* ordered ZnSe$_{0.25}$S$_{0.75}$ in #215, H$_{\mathrm{S}}$ center, ordered phase of the alloy: HSE06 (remark: the host's gap may be too narrow; this method missed its lab check) charge-state transition level (1-/1+) referenced to the VBM 2.22 eV, charge-state transition level (1-/1+) under the CBM 0.81 eV
* α-quartz SiO2 in P3221, S on O's site next to interstitial F, in its lowest form at each charge: HSE06 (remark: not checked against measurements) charge-state transition level (1-/0) referenced to the VBM 3.70 eV, dε(0/-1)/dP, referenced to the VBM 11 meV/GPa, pressure coefficient of E$_C$ − ε(0/-1) 94 meV/GPa
* aluminum nitride AlN, C$_{\mathrm{Al}}$ center, total magnetic moment 0 μB for q = +1 and 1 μB for q = 0: HISS (remark: this method missed its lab check) charge-state transition level (0/1+) referenced to the VBM 4.25 eV, charge-state transition level (0/1+) under the CBM 2.36 eV
* 3R-MoS2 in R3m, Ir on Mo's site: G₀W₀@r2SCAN + r2SCAN+rVV10 relaxation energies (remark: spin-orbit coupling matters here, and is left out; less sure for a partly filled d or f shell; not converged with the cell's size; not checked against measurements) charge-state transition level (0/1+) referenced to the VBM 0.46 eV, charge-state transition level (1-/0) referenced to the VBM 0.74 eV
* diamond-cubic Ge in Fd-3m, Bi on Ge's site next to interstitial O, net spin 1 μB at charge 0 and 0 μB at charge -1: HSE06 (remark: one charge is never the lowest (negative U); the pair isn't bound at some charges) charge-state transition level (1-/0) referenced to the VBM 0.35 eV, charge-state transition level (1-/0) under the CBM 0.44 eV
* zinc tin oxide Zn$_2$SnO$_4$ in #91, Ag$_{\mathrm{i}}$ center: r2SCAN with HSE06 band edges + a hydrogenic model with r2SCAN's band mass (remark: a lower state may be missing; less sure for a partly filled d or f shell; the host's gap may be too narrow) charge-state transition level (0/1+) referenced to the VBM 3.24 eV, charge-state transition level (0/1+) under the CBM 0.03 eV
* monoclinic HfO$_2$ in #14, nearest-neighbor N$_{\mathrm{O}}$–N$_{\mathrm{O}}$ pair, O sites: CN = 3 to Hf, d$_{avg}$ = 2.08 Å, and CN = 3 to Hf, d$_{avg}$ = 2.08 Å, M = 0 μB (q = 0), 1 μB (q = -1), metastable at q = -1: DD-r2SCAN (remark: it has rearranged away from the named sites; one charge is never the lowest (negative U)) charge-state transition level (1-/0) referenced to the VBM 5.43 eV, charge-state transition level (1-/0) under the CBM 1.15 eV
* monoclinic ZrO$_2$, Mn$_{\mathrm{Zr}}$ center, total magnetic moment 4 μB for q = +1 and 3 μB for q = 0: r2SCAN (remark: the spin is unsure; the host itself traps this carrier about as well; this method missed its lab check) charge-state transition level (0/1+) referenced to the VBM 0.02 eV, charge-state transition level (0/1+) under the CBM 4.14 eV
* ordered Mg$_{0.5}$Zn$_{0.5}$O in #26, Ir$_{\mathrm{Zn}}$ center, ordered phase of the alloy: r2SCAN with HSE06 band edges (remark: spin-orbit coupling matters here, and is left out; less sure for a partly filled d or f shell; an unsure finite-size correction; the host's gap may be too narrow) charge-state transition level (2+/3+) referenced to the VBM 0.63 eV, charge-state transition level (2+/3+) under the CBM 3.23 eV
* ordered Hf$_{0.5}$Zr$_{0.5}$O$_2$ in #65, Se$_{\mathrm{O}}$ center, 4j position with 2 Hf + 1 Zr coordination, d$_{mean}$ = 2.10 Å: DD-RSH-CAM (remark: an unsure finite-size correction) charge-state transition level (4+/6+) referenced to the VBM 2.32 eV, charge-state transition level (4+/6+) under the CBM 4.20 eV
* gallium arsenide GaAs, nearest-neighbor V$_{\mathrm{As}}$–Si$_{\mathrm{As}}$ pair, total spin moment of 1 μB in the -1 charge state and 0 μB in the -2 charge state, with a metastable structure in the -1 charge state: HSE06 (remark: one charge is never the lowest (negative U); the pair isn't bound at some charges) charge-state transition level (2-/1-) referenced to the VBM 0.94 eV, charge-state transition level (2-/1-) under the CBM 0.41 eV
* gallium nitride GaN, nearest-neighbor V$_{\mathrm{N}}$–B$_{\mathrm{Ga}}$ pair, total spin moment of 1 μB in the +2 charge state and 0 μB in the +1 charge state, with a metastable structure in the +1 charge state: HSE06 (remark: one charge is never the lowest (negative U)) charge-state transition level (1+/2+) referenced to the VBM 0.69 eV, charge-state transition level (1+/2+) under the CBM 2.52 eV
* rhombohedral LaAlO$_3$, Ru$_{\mathrm{La}}$ center: DD-RSH-CAM (remark: less sure for a partly filled d or f shell; r2SCAN misplaces the host's 4f levels; the host's gap may be too wide) charge-state transition level (2-/1-) referenced to the VBM 4.18 eV, charge-state transition level (2-/1-) under the CBM 2.23 eV
* wurtzite ZnO in P63mc, C on O's site, net spin 1 μB at charge +3 and 0 μB at charge +2, in a metastable form at charge +3: HISS (remark: one charge is never the lowest (negative U); this method missed its lab check) charge-state transition level (2+/3+) referenced to the VBM 1.53 eV, charge-state transition level (2+/3+) under the CBM 1.93 eV
* zinc-blende GaP in F-43m, Cu on Ga's site, net spin 1 μB at charge -1 and 0 μB at charge -2: HSE06 charge-state transition level (2-/1-) referenced to the VBM 0.81 eV, charge-state transition level (2-/1-) under the CBM 1.45 eV
* Ga3AlP4 in P-43m, interstitial Au, an ordered alloy: G₀W₀@r2SCAN + r2SCAN relaxation energies (remark: a lower state may be missing; spin-orbit coupling matters here, and is left out; less sure for a partly filled d or f shell; not converged with the cell's size; not checked against measurements) charge-state transition level (1-/1+) referenced to the VBM 1.68 eV
* monoclinic Ga$_2$O$_3$, Rh$_{\mathrm{Ga}}$ center, 6-fold O-coordinated Ga site, mean distance 2.00 Å, total magnetic moment 2 μB for q = +2 and 1 μB for q = +1: HSE06 charge-state transition level (1+/2+) referenced to the VBM 0.32 eV, charge-state transition level (1+/2+) under the CBM 3.89 eV
* Te on S's site beside a vacancy of S across the layer in free-standing monolayer 2H-WS$_2$: r2SCAN+rVV10 (remark: such values missed their lab check) charge-state transition level (1-/0) referenced to the VBM 1.81 eV, charge-state transition level (1-/0) under the CBM 0.16 eV, defect level ε(0/-1) with respect to the vacuum level -4.14 eV
* magnesium oxide MgO, Fe$_{\mathrm{Mg}}$ center, total magnetic moment 4 μB for q = +2 and 5 μB for q = +1: DD-r2SCAN charge-state transition level (1+/2+) referenced to the VBM 0.64 eV, charge-state transition level (1+/2+) under the CBM 7.99 eV [measured: MgO (Fm-3m): defect level below the conduction band = 3.31 eV (for Fe, donor, Fe2+/Fe3+ on Mg site, thermal ionisation, bulk), defect level below the conduction band = 3.31 eV (for Fe, donor, Fe2+ to Fe3+ on Mg site, thermal ionisation, bulk)]
* C in #227, C$_{\mathrm{i}}$ center, total magnetic moment 0 μB for q = 0 and 1 μB for q = -1: HSE06 (remark: the spin is unsure; may be a broken-symmetry spin state) charge-state transition level (1-/0) referenced to the VBM 4.21 eV, charge-state transition level (1-/0) under the CBM 1.08 eV
* rhodium interstitial in amorphous GeS$_2$, most stable site in each amorphous cell, cell-averaged: r2SCAN (remark: not checked against measurements; a learned potential made the glass; the guest binds to a flaw of the glass in some cells) charge-state transition level (0/1+) referenced to the VBM 0.63 eV, charge-state transition level (1-/0) referenced to the VBM 0.74 eV
* Si, Pd$_{\mathrm{Si}}$ center: r2SCAN with HSE06 band edges (remark: less sure for a partly filled d or f shell) charge-state transition level (0/1+) referenced to the VBM 0.48 eV, charge-state transition level (0/1+) under the CBM 0.66 eV [measured: Si (Fd-3m): defect level above the valence band = 0.32 eV (single crystal, for Pd, donor)]
* α-quartz GeO$_2$ in #152, Hf$_{\mathrm{Ge}}$ center, total magnetic moment 1 μB for q = +1 and 0 μB for q = 0: DD-r2SCAN charge-state transition level (0/1+) referenced to the VBM 1.44 eV, charge-state transition level (0/1+) under the CBM 6.39 eV
* cubic Sc$_2$O$_3$ in #206, N$_{\mathrm{O}}$ center, total spin moment of 1 μB in the +4 charge state and 2 μB in the +3 charge state, with a metastable structure in the +3 charge state: HISS (remark: it has rearranged away from the named sites; one charge is never the lowest (negative U); this method missed its lab check) charge-state transition level (3+/4+) referenced to the VBM 3.96 eV, charge-state transition level (3+/4+) under the CBM 2.70 eV